Calculations on a surface Rh atom (bonded to 9 Rh, and to Co of the adsorbate; level with the adsorbate-free surface's top heavy atom) beside intact adsorbed CoCp2 on bare Rh(111) surface (coverage 1.01 per nm²) with r2SCAN+rVV10 (remark: partly dissociated, with a bond stretched by over 18%; includes a rearrangement of the slab) yield a shortest bond length Rh-Rh of 2.62 Å, a longest bond length Rh-Rh of 2.79 Å and a bond length Rh-Co (to the adsorbate) of 2.39 Å.